Simulation summary

| formula | system | theory | remark | electronic energy of reaction [eV] | reaction Gibbs energy at 200 °C with all gaseous species at partial pressures of 1 bar [eV] | reaction Gibbs energy at 300 °C with all gaseous species at partial pressures of 1 bar [eV] | reaction Gibbs energy at 400 °C with all gaseous species at partial pressures of 1 bar [eV] |
|---|---|---|---|---|---|---|---|
| the reaction 4/3 AlH3(N(CH3)3)(g) + MoCl4(g) → Mo(s) + 4/3 AlCl3(g) + 4/3 N(CH3)3(g) + 2 H2(g) | - | rev-vdW-DF2 | this method missed its lab check, putting depositions too far uphill | -3.51 | -4.86 | -5.12 | -5.38 |
| the reaction Ru(cymene)(tmm)(g) + 28 N2O(g) → Ru(s) + 14 CO2(g) + 10 H2(g) + 28 N2(g) | cymene: p-cymene, tmm: trimethylenemethane | r2SCAN+rVV10//rev-vdW-DF2 | this method missed its lab check, putting depositions too far uphill | -64.66 | -82.97 | -86.15 | -89.41 |